First-principles data

Within WC, the (100) surface of Ta3Al2 [P4/mbm] (13.8 Å film) (remark: doubtful: it includes the strain energy of another functional's geometry) is found to have a surface energy per unit area of 2.8 J m-2.
Pb2 S2 Sn1 Te1(112̄0) [P3̄m1] (4.3 Å thin film) was studied in LAK (remark: doubtful: it includes the strain energy of another functional's geometry), where its surface energy per unit area equals 0.1 J m-2.